Computed values

Within r²SCAN, Hf₂CuGa₃ (space group R3̄m, No. 166) is found to have an average interband ε₂ between 800 and 2500 nm of 35.
Mg₄Pt₂InAl (space group P6̄m2, No. 187) was studied in r²SCAN, where its average interband ε₂ between 800 and 2500 nm equals 18.
Ba₂Ru₂Ga₅ (space group P4/mmm, No. 123) was studied in r²SCAN, where its average interband ε₂ between 800 and 2500 nm equals 4.3.
MgPt₄ (space group I4/m, No. 87) was studied in r²SCAN, where its average interband ε₂ between 800 and 2500 nm equals 49.
MgAg₂Au₉ (space group P4/mmm, No. 123) was studied in r²SCAN, where its average interband ε₂ between 800 and 2500 nm equals 20.
Within r²SCAN, CaAg8Zn2 (space group C2/m) is found to have an average interband ε₂ between 800 and 2500 nm of 48.
Ta2NiSi (space group Amm2) was studied in r²SCAN, where its average interband ε₂ between 800 and 2500 nm equals 37.
Ca₂Ga₃Sn (space group Cm, No. 8) was studied in r²SCAN, where its average interband ε₂ between 800 and 2500 nm equals 36.
Within r²SCAN, Hf₇B₆CN₂ (space group Cmmm, No. 65) is found to have an average interband ε₂ between 800 and 2500 nm of 32.
Within r²SCAN, Ti2CoRh (space group P4/mmm) is found to have an average interband ε₂ between 800 and 2500 nm of 29.
Tb3Ni13B2 (space group P6/mmm) was studied in r²SCAN, where its average interband ε₂ between 800 and 2500 nm equals 54.
Cu₅Au₄ (space group P1̄, No. 2) was studied in r²SCAN, where its average interband ε₂ between 800 and 2500 nm equals 15.
Mg₂Pd₄AuBi (space group R3̄m, No. 166) was studied in r²SCAN, where its average interband ε₂ between 800 and 2500 nm equals 33.
Ti₃NiRh₂Ga₃ (space group P6̄2m, No. 189) was studied in r²SCAN, where its average interband ε₂ between 800 and 2500 nm equals 36.
HfRh₆Zn₅ (space group Cmmm, No. 65) was studied in r²SCAN, where its average interband ε₂ between 800 and 2500 nm equals 30.
YSc3Zn4 (space group P4/mmm) was studied in r²SCAN, where its average interband ε₂ between 800 and 2500 nm equals 14.